DFT results

α-Al2O3(0001)-supported Zn_2 cluster (bare support), best structure from the search, no reaction with the substrate / PBEsol (remark: the same calculation in r2SCAN+rVV10 missed its lab check; a much lower form may have been missed) / cluster binding energy per atom vs. separated adatoms on the surface (positive = bound): 0.22 eV / E_detach (one atom to an isolated adatom): 0.45 eV / E_form per atom (vs. bulk metal): 1.07 eV / energy released per atom on forming the adsorbed cluster from free gas-phase atoms (positive if exothermic): 0.51 eV